Calculated properties

1. Co in P63/mmc, under a constant hydrostatic pressure of 4 GPa, in tension along [0001], other stresses relaxed, stress and strain counted from the hydrostatic state: r2SCAN (remark: past the first instability in PBEsol) true tensile stress at 12.5% strain 30.6 GPa, true tensile stress at 15% strain 33.5 GPa, true tensile stress at 17.5% strain 35.4 GPa, true tensile stress at 20% strain 37.2 GPa, true tensile stress at 22.5% strain 39.0 GPa, true tensile stress at 25% strain 40.4 GPa
2. h-boron nitride, boron-on-nitrogen antisite, N↑ − N↓ equivalent to 0 μB at q = 0 and 1 μB at q = -1: r2SCAN + one-dimensional multiphonon theory with HSE06 coupling (remark: other routes probably dominate; depends on where the coupling is taken; such values missed their lab check badly, and real capture can be far faster) σn(T = 300 K) for direct multiphonon capture of an electron at a defect of charge 0 1.4e-22 cm²
3. α-quartz germanium(IV) oxide in P3₁21, no. 152, oxygen-site fluorine, spin state with total moment 1 μB for defect charge 0 and 0 μB for defect charge -1, metastable form of the defect at charge 0: r2SCAN (remark: one charge is never the lowest (negative U); it has rearranged away from the named sites) mass-weighted displacement ΔQ between charge states 0 and -1 10.36 amu^½ Å, largest atomic displacement between the 0 and -1 charge states 0.92 Å
4. substitutional F on the O site in amorphous Ga-Zn-O (Ga:Zn = 5:1), O site, originally CN = 3 with r(O–Ga) = 1.84, 1.86 Å and r(O–Zn) = 2.03 Å, EC − EF = 0, w.r.t. ½F₂ and ½O₂: HSE06 (relaxed in HSE06) (remark: a learned potential made the glass; not checked against measurements; one site in one model; it settled at another place or with other bonds) E_f (q = +1) 0.12 eV
5. elemental tantalum in Im3̄m, no. 229, P substituting for Ta at a ⟨100⟩ edge dislocation, b = ⟨100⟩, ξ ∥ ⟨011⟩, (011) glide plane, defect repeated periodically every 9.3 Å along the line: PBEsol shortest bond length of P at the dislocation core 2.56 Å, Löwdin Q(P), core site -0.04 e, distance from the dislocation core center to the most stable site 1.3 Å, Voronoi excess volume of its most favourable core site before segregation -9.6 %
6. prereaction complex for gas-phase formation of HfH₂F₂ and HF from HfHF₃ and H₂ by protonolysis, multiplicity: singlet: ωB97X-D3(BJ) H–F distance (bond formed in the reaction) 2.60 Å, H-F MBO (bond formed on reaction) 0.00
7. a single Co adatom on Ni(111) under 1.5% of biaxial tension: RPBE adatom–Ni bond length (shortest) at the lowest-barrier diffusion transition state 2.23 Å, transition-state height above the clean surface's topmost atom, for the lowest-barrier hop 1.70 Å, Bader charge at the transition state for the most favourable hop 0.17 e, abs(ms) of the adatom from Hirshfeld partitioning, saddle point of the lowest-barrier hop 2.24 μB
8. a bilayer of ZrSSe (Se-Zr-S from the bottom) on ZrS2 in AbC CbA stacking, sites lettered from the bottom, anions in capitals, strained to a common lattice: optB86b-vdW (remark: not checked against measurements) change in electrostatic potential from the bottom vacuum to the top vacuum 80.6 mV
9. the gas-phase dissociative ionization e⁻ + MoF5(hmds) → MoF5 + hmds⁺ (rearranged) + 2 e⁻, hmds: bis(trimethylsilyl)amido: PBE0-D3(BJ)//ωB97X-D3(BJ) (remark: not checked against measurements) thermodynamic energy threshold E_thr at 0 K 7.98 eV
10. hydroxylated monoclinic HfO₂(001) surface (7.6 bridging OH/nm²), C atom (in C5HF6O2; bonded to O and 2 C; one of 2 alike) of reacted hexafluoroacetylacetone (enol) (split into C5HF6O2 (on Hf) and H (on O)), 0.95 nm⁻² coverage: r2SCAN+rVV10 (remark: other products may be lower) d_C-O 1.24 Å, minimum C–C bond length 1.41 Å, longest C–C bond length 1.54 Å, vertical offset Δz from the highest non-H atom of the pre-adsorption surface 3.2 Å
11. Si₃H₈ adsorbed on Si-terminated PtSi(011) (axes b < a < c) precovered with 15.8 Si per nm², cell cross-section 1.58 nm^2: optB88-vdW//rev-vdW-DF2 (remark: the same calculation in rev-vdW-DF2 missed its lab check on clean surfaces; the search may have missed a lower arrangement of the layer) adsorption energy E_ads (negative = bound) -0.66 eV, change in adsorption energy relative to the clean surface (positive = weaker binding) -0.07 eV
12. SiI₂CH₃* dissociation to SiICH₃* + I* over Si-terminated HfSi(210) (lattice constants b < c < a): harmonic transition-state theory on optB88-vdW//rev-vdW-DF2 (remark: the same calculation in rev-vdW-DF2 missed its lab check on barriers) log10 of the rate constant of the forward reaction in s⁻¹ at 200 °C 12.3, log10 of the rate constant of the forward reaction in s⁻¹ at 300 °C 12.4, log10 of the rate constant of the forward reaction in s⁻¹ at 400 °C 12.4, log10 of the reverse rate coefficient in s⁻¹ per surface site at 300 °C, for unit coverages of the reacting species 11.3
13. niobium subnitride in P3̄1m, no. 162, niobium-site manganese, chemical potentials bounded by the elemental phases or spontaneous vacancy formation, competing compounds not considered: r2SCAN (remark: not checked against measurements) heat of solution of bulk manganese at the Nb-rich limit 1.30 eV, heat of solution of bulk manganese at the N-rich limit -0.28 eV
14. missing O atom with 2 H atoms added, near the boundary of amorphous Al₂O₃ on amorphous SiO₂, 1.7 Å into the a-SiO₂ from interface 1: r2SCAN (remark: one site in one model; the passivant doesn't stay bonded at the defect; includes a wider rearrangement of the stack; an unsure charge correction; not checked against measurements) interstitial-H binding energy (positive if bound) relative to 2 separate H_i 4.3 Å into amorphous SiO₂, Fermi energy at the a-Al₂O₃ VBM -0.72 eV
15. clean Mo(110), C atom (bonded to H and 2 C, and to Mo of the surface; C-C 1.43 to 1.47 Å, C-surface Mo 2.49 Å; one of 3 alike) of intact adsorbed SiPh(OMe)3, 0.65 nm⁻² coverage: RPBE ΔSCF on r2SCAN+rVV10 geometries (remark: not checked against measurements) core-level C 1s binding-energy shift (relative to C bonded to H and 2 C in gaseous SiPh(OMe)3, a mean over 3 such atoms, after adding the adsorbate-free surface's work function) -0.89 eV
16. Ti in P63/mmc, interstitial Rh: r2SCAN (remark: not checked against measurements) dissolution energy of Rh, referenced to bulk Rh 0.42 eV
17. vitreous GeS₂, reaction Ge-S + NH3 → Ge-NH2 + H-S of one molecule with one Ge-S bond, attack on Ge bonded to 2 S, cleaving one 2.42 Å bond to S that bridges 2 Ge at 89°, site chosen for low product energy: transition-state theory on r2SCAN+rVV10 (remark: not checked against measurements; a learned potential made the glass; may be several orders of magnitude too high; the highest of 2 saddles; includes a lasting rearrangement of the glass; no tunnelling or back reaction) common logarithm of the rate per bond in s⁻¹ at sorption equilibrium with 1 bar of gas at 25 °C 0.2
18. CuAu-I ordered InGaAs2 in P-4m2, Si on Ga's site, In and Ga in alternate (001) planes (the real alloy is mostly random), charge +1, D2d symmetry, local vibrational mode: the highest of 2, 2-fold degenerate: PBEsol at r2SCAN's lattice harmonic wavenumber for a supercell of 64 lattice sites with single-k-point sampling 342 1/cm
19. amorphous-phase Ga₂O₃, O atom (bonded to 3 Ga; 3.74 Å from the defect) at an O vacancy with one H 3.0 Å away (charge -1; as H on metal; the missing O was bonded to 3 Ga; the metals nearest to the vacant site are Ga at 1.5 Å, Ga at 1.8 Å, Ga at 2.3 Å, Ga at 3.2 Å and Ga at 3.5 Å): HSE06 on r2SCAN geometries (remark: such values missed their lab check; a learned potential made the glass; metals trap two of the electrons) electric quadrupole coupling constant C_Q of the O-17 nucleus 5.21 MHz
20. tantalum(IV) carbide in Fm3̄m, no. 225, tantalum-site yttrium, chemical potentials bounded by the elemental phases or spontaneous vacancy formation, competing compounds not considered: r2SCAN (remark: not checked against measurements) heat of solution of bulk yttrium at the Ta-rich limit -0.35 eV, heat of solution of bulk yttrium at the C-rich limit -0.98 eV
21. reactant complex of the gas-phase ligand exchange ScCl3 + Si(CH3)3(N(CH3)2) → Sc(N(CH3)2)Cl2 + SiCl(CH3)3, multiplicity: singlet: ωB97X-D3(BJ) Si–Cl distance (bond formed in the reaction) 3.86 Å, Si-Cl MBO (bond formed on reaction) 0.00
22. amorphous In-Ga-Zn-O (In:Ga:Zn = 2:1:2), In atom (with a share of the trapped electrons; neighbours O at 2.23, 2.25, 2.25, 2.27 and 2.35 Å; nearest metal Zn at 2.96 Å; 1.68 Å from the defect) at an O vacancy (charge 0; the missing O was bonded to 2 In and 1 Zn; nearest metals In at 1.7 Å, In at 1.9 Å, Zn at 2.0 Å, Zn at 2.9 Å and Ga at 3.6 Å): LAK ΔSCF on r2SCAN geometries (remark: not checked against measurements; a learned potential made the glass) EB(In 3d) − ⟨EB(In 3d, defect-free film)⟩ -0.51 eV
23. (011̄2)-oriented InF₃ surface, reaction In(CF3COO)* + F* + CF3COOH(g) → In(CF3COO)2* + HF(g) at a top In atom (originally bonded to 6 F), 1.17 nm^2 surface supercell: ωB97M-V//r2SCAN+rVV10 (remark: not checked against measurements; a state may be metastable) energy of reaction for ligand uptake -0.08 eV
24. Au(Al) Σ11 (113)/[11̄0] symmetric tilt grain boundary, fcc Au host with Al at the boundary, solute coverage of one atom per 0.71 nm²: PBEsol (remark: only its sign in r2SCAN was checked against measurements; a lower, rearranged form isn't counted) Rice-Wang strengthening energy per solute atom (positive = strengthening, negative = embrittling), solute left at its as-cleaved site 0.96 eV
25. InAlP2 (P-4m2) with S on 3.12% of the P sites (6.8×10²⁰ cm⁻³), ordered alloy, periodic array of neutral dopants, at the undoped r2SCAN lattice: r2SCAN (remark: not checked against measurements) spin-orbit correction to the Fermi energy measured from the conduction band minimum of the undoped host with rigid bands at the same electron density 0.024 eV
26. amorphous In-Ga-Zn-O (In:Ga:Zn = 1:4:1), O atom (bonded to 1 In and 2 Ga; 3.21 Å from the defect) at an O vacancy (charge +2; the missing O was bonded to 2 Ga and 1 Zn; nearest metals Zn at 2.0 Å, Ga at 2.4 Å, Ga at 3.0 Å, Zn at 3.5 Å and In at 3.6 Å): LAK on r2SCAN geometries (remark: such values missed their lab check; a learned potential made the glass) electric quadrupole coupling constant C_Q of the O-17 nucleus 4.61 MHz
27. AlN in P63mc, ordered alloy with Bi on 1 of 8 N sites, wurtzite structure, neutral Al8N7Bi cell of symmetry P3m1, in tension along [0001], other stresses relaxed: r2SCAN ε_trans along [21̄1̄0] at ε_axial = +10% -1.6 %
28. interstitial Au in amorphous Ta₄N₅, inserted into the largest voids, then relaxed, average over sites: PBEsol on r2SCAN geometries (remark: the same calculation in r2SCAN missed its lab check; a learned potential made the glass; an estimate, as the glass settled further at some sites; single hops understate the barrier to diffusion) solution energy at the saddle point of the lowest-barrier hop, relative to bulk Au 2.97 eV
29. ZnEt2 adsorbed on bare tetragonal W2N(001), of the β-Mo2N type, coverage 0.68 per nm², intact: r2SCAN+rVV10 (remark: this method missed its lab check; the surface is metastable, as it has a lower form; at best metastable, as a reacted form is lower in r2SCAN+rVV10) adsorption energy (negative if bound) -2.57 eV
30. near-interface N_Si–H complex in SiO₂/Si(001) model 3, 0.8 Å into the a-SiO₂ from interface 1: TASK (remark: one site in one model; one charge is only metastable; the same calculation in HSE06 missed its lab check) energy of the 0/-1 charge transition level above the valence-band maximum of silicon 1.13 eV
31. anatase (titanium(IV) oxide), titanium-site manganese, N↑ − N↓ equivalent to 4 μB at q = -1 and 5 μB at q = -2: r2SCAN (remark: the carrier changes its orbital on the way; one charge would lose its carrier to a band; from an extrapolated curve; such barriers missed their lab check, and real ones can be far lower) Eb,n (classical, CC diagram, q = -1 before capture) 0.31 eV, Marcus electron-capture barrier, q = -1 0.28 eV
32. thermal ALD of CuAl2 on Al/Cu-terminated θ-CuAl2(101) from Cu(P(CH3)3)(acac), then AlH3(N(CH3)3), doses: 10 Pa for 2 s then 100 Pa for 10 s, with 5 s purges, acac: acetylacetonate: a mean-field microkinetic model on r2SCAN+rVV10//rev-vdW-DF2 (worse than guessing on published processes) (remark: this model missed its lab check; growth from the precursor alone may be false; the precursor already loosens a ligand as it lands; the model has no sink for the precursor's carbon, so any that stays limits growth; saturation is unsure, as dense layers rebuild the surface; the cycles deposit an excess of the co-reactant's metal, off the film's composition, with solid Al2O3 favoured; the co-reactant alone keeps depositing its own metal) net number of Al atoms deposited per unit area per cycle at 300 °C 3.6e+06 atoms/nm², net number of Cu atoms deposited per unit area per cycle at 300 °C 2.4 atoms/nm²